First-principles data

formula, symmetry, system, functional, result, expt.
orthorhombic HfZrN, Pmn2₁, "neutral Hf-on-Zr antisite defect (HfZr), pure-element reservoirs, 24-atom supercell", PET-OMAD-S (machine-learned potential), formation energy E_f 0.0 eV, -
monoclinic Al₃PAsSb (010) surface, Cm, 8.2 Å thin film, DFT (PBEsol), average nearest-neighbour interatomic distance 2.413 Å; film thickness measured between the outermost atomic centers 6.983 Å; shortest interatomic contact 2.325 Å, -
rock-salt SnTe, Fm-3m, "(001) surface, 15.7 Å film", HSE06 hybrid DFT, theoretical minimum vertical band gap 0.507 eV, "bulk SnTe (rock-salt, Fm-3m): band gap = 0.3 eV (0 K, direct)"
cubic AuSn₂, Fm-3m, "neutral Sn self-interstitial (Snᵢ), calculated in a cell of 24 atoms", r2SCAN+rVV10, N(E) within ~0.4 eV of E_F 0.434 states/eV per atom, -
ferroelectric LiTaO₃ (11-20) surface, -, 10.4 Å thin film, HSE06@PBE, CBM depth below vacuum 2.6 eV, -
Sn2Si2SSe7, P1, -, r2SCAN meta-GGA, average bond length from Si to its 4 closest atoms 2.259 Å, -
tetragonal Pb₂ZrTiO₆, P4mm, -, SevenNet-l3i5+D3(BJ) (machine-learned potential), E_form -2.4 eV per atom, -
orthorhombic Hg₂SeTe (110) surface, Pmc2₁, 11.6 Å thin film, HSEsol, ionisation energy 5.6 eV, -
Ta2MoCo, Fm-3m, "(110) surface, 6.6 Å film", DFT (PBE), vacuum work function 4.3 eV, -
BN, -, "substitutional Sn impurity at the B site (SnB) in a sheet, in-plane biaxial strain ε = +1.6%, substitution fraction 1/16", DFT-LDA, theoretical largest gap near E_F 3.551 eV; theoretical highest occupied to lowest unoccupied eigenvalue gap 0.522 eV, -
Sc2In2AlN5, C2/m, "(100) surface, 13.7 Å film", r2SCAN meta-GGA, vacuum work function 5.2 eV, -
NiFe, C2/m, "(100) surface, 8.2 Å film", DFT (PBE), average nearest-neighbour interatomic distance 2.453 Å; film thickness measured between the outermost atomic centers 6.098 Å; shortest interatomic contact 2.450 Å, -
Al3PAs2, I-4m2, "Ga substituting for Al (next to 4 As), 1 in 15", DFT (PBE), substitution energy 0.3 eV, -
monoclinic PtNiAl₃, Cm, at a (11-20) biaxial strain of -0.5%, DFT (PBE), N(E) within ~0.4 eV of E_F 0.235 states/eV per atom, -
orthorhombic SnSiO₄, Pmn2₁, -, CHGNet 0.3.0 (machine-learned potential), volume per atom 10 Å3/atom, -
Ruddlesden-Popper Ba2PbO4, I4/mmm, "(001) surface, 6.7 Å film", DFT (PBE), ionisation energy 3.7 eV, -